Computed values

| Compound | Space group | System | lab value | Functional | Remark | Result |
|---|---|---|---|---|---|---|
| CdI2-type tin diselenide | - | two-dimensional (2D) nanosheet, 2-layer | - | HSE06@PBE | - | E_vac − E_VBM 6.38 eV |
| Ge6Si6SeN15 | R3 | - | - | r²SCAN+D3(BJ) | - | theoretical maximum gap around the Fermi energy 1.798 eV; theoretical energy separation between the highest filled and lowest empty states 0.000 eV |
| Sn2GeSi | P3m1 | - | - | PW91 | - | theoretical energy separation between the highest filled and lowest empty states 0.000 eV |
| pyrochlore yttrium pyrogermanate | Fd-3m | Al-on-Ge substitution, substituted fraction x = 1/8 | - | PET-OMat-S+D3(BJ) (machine-learned potential) | - | substitution energy -2.08 eV |
| PtPdSi2 | Pmn21 | (100)-oriented surface, 8.8-Å-thick slab | - | PET-OMAD-S (machine-learned potential) | - | specific surface energy 1.62 J/m2 |
| W2B (ditungsten boride) | I4/mcm | neutral W vacancy, 24-atom simulation cell | - | PBEsol | - | density of electronic states g(E) within roughly 0.4 eV on either side of the Fermi level 0.491 states/eV per atom |
| SrBr2 (strontium bromide) | Pnma | neutral Br antisite on the Sr site, 24-atom cell, Br-rich growth conditions | - | PBE | - | defect formation enthalpy ΔHf 0.76 eV |
| Li2GeTeO6 | R3 | neutral Te vacancy, 40-atom cell | - | LDA | - | net magnetic moment of the simulation cell (spin only) 6 μB; largest local spin magnetic moment μ_spin 0.450 μB |
| Mg2FeClBr5 | P3m1 | neutral Mg vacancy (next to 6 Br), 36-atom simulation cell | - | PBE+rVV10L | - | density of electronic states g(E) within roughly 0.4 eV on either side of the Fermi level 0.529 states/eV per atom; spin polarization around the Fermi energy -45.84 %; net magnetic moment of the simulation cell (spin only) 15.23 μB; largest local spin magnetic moment μ_spin 3.551 μB |
| LaNO4 | I41/amd | - | - | PBE | - | C11 138.3 GPa; C12 22.48 GPa; C13 83.43 GPa; C33 329.1 GPa; C44 36.34 GPa |
| Nb2W3 | Fmmm | - | - | PET-MAD-S 1.6 (machine-learned potential) | - | lowest q = 0 optical phonon frequency ν_opt (minus sign if imaginary) 59.46 1/cm |
| Hf4Sn2SiGeO16 | P-4m2 | - | - | PBEsol | doubtful: it includes the strain energy of another functional's geometry | formation energy referenced to the I-4m2 phases of Hf2SnSiO8 and Hf2SnGeO8 1.366 meV/atom |
| Zn2SeTe | P3m1 | (11-20) surface, 6.3 Å film | bulk ZnSe0.5Te0.5 (alloy, F-43m): band gap = 2.12 eV | PBE | - | theoretical bandgap 2.05 eV |
| TiS (titanium monosulfide) | P-6m2 | (11-20)-oriented surface, 8.0-Å-thick slab | - | LDA | - | theoretical bandgap 0.00 eV |
| Al2O3 | R-3 | neutral H interstitial, 70-atom cell, O-rich | - | LDA | doubtful: it includes the strain energy of another functional's geometry | defect formation enthalpy ΔHf 3.66 eV |
| half-Heusler YPdSb | - | neutral Sb vacancy, 24-atom simulation cell, with respect to the elemental phases | - | rVV10 | doubtful: it includes the strain energy of another functional's geometry | defect formation enthalpy ΔHf 3.67 eV |
| Cu2CdO4 | I41/amd | neutral Cd vacancy, 28-atom simulation cell | - | HSEsol | - | net magnetic moment of the simulation cell (spin only) 2 μB; largest local spin magnetic moment μ_spin 0.427 μB |
| GeBi2Te4 | R-3m | sheet, 2 layers | - | PBEsol | - | E_vac − E_VBM 4.92 eV |
| RbSn2AsBr2 | P-6m2 | Se-on-Br substitution, substituted fraction x = 1/8 | - | r2SCAN | doubtful: the moment doesn't fit the electron count, so bands are partly filled on this k-mesh | net magnetic moment of the simulation cell (spin only) 0.621 μB; largest local spin magnetic moment μ_spin 0.063 μB |
| Cu3Au-type ZrIr3 | - | (111)-oriented surface, 11.5-Å-thick slab | - | r2SCAN | doubtful: it includes the strain energy of another functional's geometry | specific surface energy 2.58 J/m2 |
| Cr6HgGe | Pm-3 | - | - | LAK | - | V/N 13.2 Å³/atom |
| Na3CaYSe4 | P-43m | neutral Ca antisite on the Y site, 36-atom simulation cell | - | r2SCAN | - | average outward relaxation of the first-neighbor shell around the defect 0.150 angstrom; largest atomic shift in the host crystal 0.150 angstrom |
| Cd4Hg2SSe5 | P1 | - | - | Stillinger-Weber (force field) | - | V/N 27.3 Å³/atom |
| MoSi3C4 | P3m1 | - | - | r2SCAN | doubtful: the average over energy may be far from the value at the Fermi level itself, and can even change the other way | density of electronic states g(E) within roughly 0.4 eV on either side of the Fermi level 0.279 states/eV per atom |
| MgCo2 | P63/mmc | - | - | PBEsol | - | density of electronic states g(E) within roughly 0.4 eV on either side of the Fermi level 1.124 states/eV per atom; spin polarization around the Fermi energy -49.42 %; largest local spin magnetic moment μ_spin 1.352 μB |
| Sn2Sb2SeTe4 | Cm | - | - | HSE03 | doubtful: the gap is so narrow that the bands may be crossed or inverted | theoretical bandgap 0.09 eV |
| Li4ZrTiSi2O10 | P4mm | - | - | revTPSS | - | hole effective mass (harmonic mean over directions) 1.517 m0 |
| Cd2ZnTe3 | Cmc21 | (110)-oriented surface, 8.8-Å-thick slab | - | RPBE | - | E_vac − E_VBM 5.28 eV |
| ordered Si0.5Ge2.5N4 | Pm | neutral Si antisite on the Ge site (site 1 of 5), 28-atom simulation cell, with respect to the elemental phases | - | PBE | doubtful: it includes the strain energy of another functional's geometry | defect formation enthalpy ΔHf -2.90 eV |
| SbAsO4 | - | F-on-O substitution (site 3 of 3) in a sheet, substituted fraction x = 1/16 | - | PBEsol | - | E_vac − E_VBM 5.78 eV |
| NiFe | P-6m2 | (11-20)-oriented surface, 7.4-Å-thick slab | - | PET-OMat-S (machine-learned potential) | - | specific surface energy 2.42 J/m2 |
| ordered Hf0.75Zr0.25O2 | Pmm2 | neutral Hf vacancy (site 1 of 2), 24-atom simulation cell | - | PBEsol | doubtful | theoretical maximum gap around the Fermi energy 3.765 eV |